* the gas-phase protolysis SiHCl3 + HI → SiCl3I + H2: ωB97M-V//ωB97X-D3(BJ) enthalpy change from reactants to products at 298 K -53.8 kJ/mol, reaction free energy ΔG at 100 °C and 1 bar -43.4 kJ/mol, reaction free energy ΔG at 200 °C and 1 bar -40.8 kJ/mol, reaction free energy ΔG at 300 °C and 1 bar -38.4 kJ/mol, reaction free energy ΔG at 400 °C and 1 bar -36.2 kJ/mol
* formation of Pt(N(CH3)2)Cl(CO)2 and SiH3Cl from PtCl2(CO)2 and SiH3N(CH3)2 by gas-phase ligand exchange: PBE0-D3(BJ)//ωB97X-D3(BJ) (remark: not checked against measurements) enthalpy change from reactants to products at 298 K 41.2 kJ/mol
* gas-phase reaction CH3NH2 → CH2NH + H2: r2SCAN+rVV10//PBE0-D3(BJ) (remark: not checked against measurements) molar enthalpy of reaction at 298 K 118.4 kJ/mol
* gas-phase reaction Al(CH3CH(CH2)CH3)2(hfac) → Al(CH3CH(CH2)CH3)(CH3CHCH2)(hfac) + CH3, hfac: hexafluoroacetylacetonate: ωB97M-V//PBE0-D3(BJ) (remark: not checked against measurements) molar enthalpy of reaction at 298 K 265.5 kJ/mol
* the gas-phase ligand exchange TiBr4 + AlCl3 → TiBr3Cl + AlBrCl2: ωB97M-V//ωB97X-D3(BJ) (remark: not checked against measurements) enthalpy change from reactants to products at 298 K 0.6 kJ/mol, reaction free energy ΔG at 100 °C and 1 bar -8.3 kJ/mol, reaction free energy ΔG at 200 °C and 1 bar -10.9 kJ/mol, reaction free energy ΔG at 300 °C and 1 bar -13.5 kJ/mol, reaction free energy ΔG at 400 °C and 1 bar -16.1 kJ/mol
* the gas-phase ligand exchange SiH3N(CH3)2 + BCl3 → SiH2ClN(CH3)2 + BHCl2: PBE0-D3(BJ)//ωB97X-D3(BJ) (remark: not checked against measurements) enthalpy change from reactants to products at 298 K -38.4 kJ/mol
* gas-phase reaction SiH4 + HF → SiH3F + H2: ωB97M-V//PBE0-D3(BJ) reaction enthalpy change, ΔH_rxn (298 K) -110.1 kJ/mol, Gibbs energy change on reaction at 298 K and 1 bar -107 kJ/mol, Gibbs energy change on reaction at 500 K and 1 bar -106 kJ/mol, Gibbs energy change on reaction at 700 K and 1 bar -105 kJ/mol
* the gas-phase reaction Zr(OiPr)4 + H2S → Zr(OiPr)3(SH) + iPrOH: ωB97M(2)//PBE0-D3(BJ) (remark: not checked against measurements) reaction enthalpy change, ΔH_rxn (298 K) 37.1 kJ/mol
* reaction SnCl4(g) + Si2H6(g) → Sn(SiH3)Cl3(g) + SiH3Cl(g): r2SCAN-D4//ωB97X-D3(BJ) (remark: not checked against measurements) enthalpy change from reactants to products at 298 K -54.4 kJ/mol
* gas-phase reaction Zr(iPr)(NMe2)3 → ZrH(NMe2)3 + propene: ωB97M(2)//PBE0-D3(BJ) (remark: not checked against measurements) reaction enthalpy change, ΔH_rxn (298 K) 97.2 kJ/mol
* the gas-phase reaction RhCl(CO)2 → Rh(CO)2 + Cl: ωB97M-V//PBE0-D3(BJ) (remark: not checked against measurements) molar enthalpy of reaction at 298 K 359.8 kJ/mol
* gas-phase reaction RuCp2 → Ru(cyclo[CCHCHCHCH])Cp + H: r2SCAN-D4//PBE0-D3(BJ) (remark: not checked against measurements) molar enthalpy of reaction at 298 K 456.5 kJ/mol
* the gas-phase ligand exchange Ti(CH3CH(CH3)O)4 + AlH3 → TiH(CH3CH(CH3)O)3 + AlH2(CH3CH(CH3)O): ωB97M-V//ωB97X-D3(BJ) (remark: not checked against measurements) enthalpy change from reactants to products at 298 K 6.5 kJ/mol, reaction free energy ΔG at 100 °C and 1 bar -11.0 kJ/mol, reaction free energy ΔG at 200 °C and 1 bar -16.2 kJ/mol, reaction free energy ΔG at 300 °C and 1 bar -21.6 kJ/mol, reaction free energy ΔG at 400 °C and 1 bar -27.1 kJ/mol
* gas-phase reaction Al(C2H5)2Cp → AlCp + CH3CH2CH2CH3: r2SCAN-D4//PBE0-D3(BJ) (remark: not checked against measurements) molar enthalpy of reaction at 298 K 33.2 kJ/mol
* gas-phase reaction Ti(N(CH3)2)4 + cyclo[CH2SiH2CH2SiH2] → Ti(CH2SiH2CH2SiH2N(CH3)2)(N(CH3)2)3, second reactant: a molecular model of a carbosilane ring of two Si; surface modeled: a low-k organosilicate: r2SCAN-D4//ωB97X-D3(BJ) (remark: not checked against measurements) enthalpy change from reactants to products at 298 K -57.5 kJ/mol
* gas-phase reaction Sb(OMe)3 → SbH(OMe)2 + HCHO: CCSD(T)//PBE0-D3(BJ) (remark: not checked against measurements) reaction enthalpy change, ΔH_rxn (298 K) 138.3 kJ/mol